Compound  System  Theory  Remark  E_a,rev (from separately adsorbed products) [eV]
the reaction CH3OH* → CH2OH* + H* on Mo(110) precovered with 7.1 F per nm²  1.12 nm² cell  r²SCAN+rVV10//rev-vdW-DF2  the same calculation in rev-vdW-DF2 missed its lab check on clean surfaces' barriers; the layer rearranges into a higher form than its reference, and a lower one may exist; the barrier may be too high, as the path starts above the reactants' lowest state  1.05